Calculated properties

## ordered W0.5Mo0.5Se2 (R3m)
rVV10 results
remark: without LO-TO splitting
ω_max(Γ): 330 cm-1

## GePb3Sn2 (P3m1)
optB88-vdW results
remark: without LO-TO splitting
ω_max(Γ): 172 cm-1

## ordered In0.2Ga0.6Al0.2N (R3m)
SevenNet-l3i5 (machine-learned potential) results
remark: without LO-TO splitting
ω_max(Γ): 734 cm-1

## Ba2BiNbO6 (R-3), +2% biaxial strain in the (0001) plane
r2SCAN results
remark: without LO-TO splitting
ω_max(Γ): 728 cm-1

## In7P5Sb2 (R3m)
PET-OMat-S (machine-learned potential) results
remark: without LO-TO splitting
ω_max(Γ): 302 cm-1

## GaAl3P3Sb (Cm), -3% uniaxial strain along [010], other dimensions held
r2SCAN results
remark: without LO-TO splitting
ω_max(Γ): 437 cm-1

## AlNbO4 (Cmmm), on the lattice of TiNbO4
r2SCAN results
remark: without LO-TO splitting
ω_max(Γ): 748 cm-1

## MnCoS2 (P-4m2)
rVV10 results
remark: without LO-TO splitting
ω_max(Γ): 394 cm-1